According to rev-vdW-DF2, NaKH₂ in #141 has a volume of 18.2 Å³/atom.
At the r2SCAN+rVV10 level, TlNaO in #87 shows a volume of 20.3 Å³/atom.